SnSi11 (#146), on the lattice of GeSi11 by GFN1-xTB (tight binding) => theoretical smallest direct gap 0.769 eV
Ag2TaNbO6 (#148) by PBE => theoretical smallest direct gap 1.613 eV
SrPb2Zr2Nb2O12 (#166), on the lattice of Ba2SrZr2Nb2O12 by HSE06@PBE => theoretical smallest direct gap 4.102 eV
GeSi2 (#12), -3% uniaxial strain along [100] by HSE06@PBE => theoretical smallest direct gap 0.775 eV
PbFCl-type BaFCl, +0.5% uniaxial strain along [110] by LDA => theoretical smallest direct gap 5.168 eV
Sn3SiGe5C9 (#157), +2% biaxial strain in the (0001) plane by PBEsol+D3(BJ) => theoretical smallest direct gap 1.760 eV
MgCdSSe (#160), on the lattice of MgPbSSe by HSE06@PBE => theoretical smallest direct gap 1.487 eV
GaSc3N4 (#215) by LDA => theoretical smallest direct gap 1.974 eV
tetragonal AgGaS2, at 2 GPa by HSE06 => theoretical smallest direct gap 2.270 eV; vs lab value: AgGaS2 (I-42d) at ambient pressure: band gap 2.76 eV (298 K)
WMoS3Te (#156), +3% biaxial strain in the (0001) plane, other dimensions held by PBE0@PBE => theoretical smallest direct gap 2.008 eV
half-Heusler TiPtSn, +3% biaxial strain in the (001) plane, other dimensions held by PBEsol => theoretical smallest direct gap 1.343 eV
wurtzite AlP by HSE06 => theoretical smallest direct gap 3.244 eV; vs lab value: AlP (zincblende, F-43m): smallest direct gap 3.62 eV (300 K, excitonic gap, photoluminescence)